Crystal, Symmetry, Method, Remark, B0 [GPa]
SrPtAgGa2, P4/nmm, PET-OMat-S (machine-learned potential), -, 72
NbVC, C2/m, PET-OMAD-S (machine-learned potential), doubtful: the cell is unstable against strain in DFT, 203
MnCoSi2, C2/m, PBEsol, -, 252
Ba2Pd6CuP, R-3m, PET-OMat-S (machine-learned potential), -, 81
Ta2Cr, I4/mmm, MACE-MPA-0 (machine-learned potential), -, 245
CaRhAsF, P4/nmm, PBEsol, -, 87
Ag4CuAuV2Te8, I-4m2, PET-OMat-S (machine-learned potential), -, 21
LaYNi7, R3m, MACE-MPA-0 (machine-learned potential), -, 123
ordered Ir4Mg2.5Cd0.5Si, Amm2, MACE-MPA-0 (machine-learned potential), -, 193
V2NiCu, P4/mmm, MACE-MPA-0 (machine-learned potential), -, 155
Hf3TaS2Te6, P2/m, r²SCAN+D3(BJ), -, 28
ordered Rb0.5Na0.5PbSb0.5As0.5, Cm, PBEsol, -, 22
RuIr2Co9, P-6m2, PBEsol, -, 253
Mg2Ge3O8, P63mc, rigid-ion Morse (force field), -, 168
In2Al3GaAs4Sb2, P1, r2SCAN, -, 62
Y2Au2ZnHg2, Cm, PET-MAD-S 1.6 (machine-learned potential), -, 81
SbAlO3, R3m, r2SCAN, -, 118
PbCd2HgSe4, I-42m, PBEsol, -, 46
H3SBr, R3m, r²SCAN+D3(BJ), doubtful: it relaxed to a cell whose proportions differ from the given one's by over 8%, 18
Bi4STeSe4, Cm, GFN1-xTB (tight binding), -, 55
VZn2Ga, P4/mmm, PBEsol, -, 137
Ta3VCr2Co2, I4mm, PBEsol, -, 241
PtNi2Cu3, P-6m2, SevenNet-0 (machine-learned potential), -, 173
La3IrPt, C2/m, MACE-MPA-0 (machine-learned potential), -, 54